RPBE ΔSCF on r2SCAN+rVV10 geometries run on Ru(0001) with one fcc-bound H atom per top-layer Ru atom, Ru atom (in HO4Ru; bonded to 4 O) of reacted RuO4 (turned into HO4Ru (with H from the slab, on Ru)), areal coverage of 0.99 per square nanometer (remark: not checked against measurements; other products may be lower; less sure for a transition metal in a compound) finished: ΔEB(Ru 3d5/2) relative to Ru bound to 4 O in RuO4(g), with the adsorbate-free work function φ added to the Fermi-referenced EB = -7.52 eV
PBEsol ΔSCF on r2SCAN+rVV10 geometries run on bare (110) face of RuAl, surface Ru atom (bonded to H, 6 Al and 4 Ru; 0.1 Å above the adsorbate-free surface's top heavy atom) beside reacted SiH2(NMe2)2 (split into C4H12N2Si (on Al and Ru) and 2 × H (on Ru)), areal coverage of 1.00 per square nanometer (remark: its lab check passed, but had no case like this; other products may be lower) finished: Ru 3d5/2 core-level shift with respect to the substrate line = -0.07 eV